Computed values

HSE06 predicts that Pb5STe4 (R-3m, #166) has a formation energy of -0.48 eV/atom. r²SCAN+D3(BJ)+SOC predicts that SrBiAs (Cmcm) (remark: doubtful: it includes the strain energy of another functional's geometry) has a formation energy of -0.84 eV/atom. r²SCAN+rVV10 gives Hg3InGa2Te3I3 (P31m, #157) a formation energy of -0.45 eV/atom. PBEsol predicts that Zr2Ti2CrN5 (I4/mmm, #139) has a formation energy of -1.57 eV/atom. MS-PBEl gives CaMgLa4Se6 (P2/m) a formation energy of -1.86 eV/atom. r²SCAN gives La2Au6Al (P-3m1) a formation energy of -0.74 eV/atom. PBEsol gives BaMgO2 (Pnma, #62) a formation energy of -2.61 eV/atom. SevenNet-l3i5 (machine-learned potential) gives Ba2Sn2S3O3 (Fmmm) a formation energy of -1.42 eV/atom. PBEsol gives Sb2TaVO8 (Cm, #8) a formation energy of -2.10 eV/atom. MACE-MPA-0+D3(BJ) (machine-learned potential) gives NaZnHgGaO4 (I-4) a formation energy of -1.50 eV/atom. HSE06 gives HfTa3C2 (P-3m1, #164) a formation energy of -0.76 eV/atom. PBEsol predicts that RbUAuTe3 (Cmcm) has a formation energy of -0.62 eV/atom.